Calculated properties

## Pd5ZnP (space group P4/mmm), (100) surface
r²SCAN results
surface energy: 1.52 J/m2

## hexagonal GaZr5Sb3 (space group #193), (11-22) surface plane
r²SCAN results
surface energy: 1.40 J/m2

## tetragonal BeHgSe2 (space group #122), (114) surface plane
r2SCAN+rVV10 results
surface energy: 0.60 J/m2

## C49 TiSi2 (space group Cmcm), (010) surface
r²SCAN results
surface energy: 1.80 J/m2

## monoclinic Al4SrO7 (space group #15), (001) surface plane
r²SCAN results
surface energy: 1.47 J/m2

## orthorhombic TaI2Cl2 (space group #71), (031) surface plane
r2SCAN+rVV10 results
surface energy: 0.15 J/m2

## tetragonal V2SiO5 (space group #141), (001) surface plane
r²SCAN results
surface energy: 1.38 J/m2

## orthorhombic ZnAg2Br2Cl2 (space group #31), (211) surface plane
r2SCAN+rVV10 results
remark: perhaps lowered by a distortion
surface energy: 0.27 J/m2

## orthorhombic SrGeOSe2 (space group #19), (001) surface plane
r2SCAN+rVV10 results
surface energy: 0.57 J/m2

## tetragonal InZn2NaTe4 (space group #121), (101) surface plane
r²SCAN results
surface energy: 0.26 J/m2

## rhombohedral AlSiTe (space group #166), (0001) surface plane
r²SCAN results
surface energy: 0.03 J/m2

## orthorhombic ZnCd2O3 (space group #44), (132) surface plane
r²SCAN results
surface energy: 0.95 J/m2

## SrCaYRuO6 (space group Pc), (001) surface
r²SCAN results
surface energy: 1.19 J/m2

## cubic Be3ZnSe4 (space group #215), (210) surface plane
r²SCAN results
surface energy: 0.68 J/m2

## HfZrN (space group P3m1), (0001) surface
r²SCAN results
surface energy: 2.12 J/m2

## orthorhombic Ni2VP3 (space group #62), (031) surface plane, no spin
r²SCAN results
surface energy: 1.08 J/m2

## Ag2HgGeTe3S (space group Cm), (110) surface
r2SCAN+rVV10 results
surface energy: 0.37 J/m2

## hexagonal Ta3Te4 (space group #176), (11-20) surface plane
r2SCAN+rVV10 results
surface energy: 0.77 J/m2

## orthorhombic Zn2Li3F7 (space group #36), (001) surface plane
r²SCAN results
surface energy: 0.69 J/m2

## cubic Ti4Cu3CaO12 (space group #204), (110) surface plane
r²SCAN results
surface energy: 1.30 J/m2

## monoclinic VSr2Cl6 (space group #14), (10-2) surface plane
r²SCAN results
surface energy: 0.23 J/m2

## orthorhombic InLa2N (space group #63), (001) surface plane
r²SCAN results
surface energy: 0.77 J/m2

## Ca3Te2S (space group C2/c), (10-1) surface
r2SCAN+rVV10 results
surface energy: 0.48 J/m2

## rhombohedral SnPbO3 (space group #148), (11-29) surface plane
r2SCAN+rVV10 results
surface energy: 0.16 J/m2

## tetragonal SnMgY (space group #139), (001) surface plane
r²SCAN results
surface energy: 0.80 J/m2

## hexagonal BeCaGe (space group #187), (0001) surface plane
r²SCAN results
surface energy: 1.23 J/m2

## tetragonal Zn2GeSiP4 (space group #82), (211) surface plane
r2SCAN+rVV10 results
surface energy: 1.18 J/m2

## trigonal Sn2CuCoSc2 (space group #156), (01-12) surface plane
r2SCAN+rVV10 results
surface energy: 1.46 J/m2

## tetragonal Al4Ga4Mn4Y (space group #139), (110) surface plane
r²SCAN results
surface energy: 1.57 J/m2

## CsSb2S4 (space group P-1), (011) surface
r2SCAN+rVV10 results
surface energy: 0.23 J/m2

## Ti5Sn2C3 (space group R-3m), (0001) surface
r²SCAN results
surface energy: 1.98 J/m2

## Sr6ScAl(BO3)6 (space group R-3), (11-20) surface
r²SCAN results
surface energy: 1.05 J/m2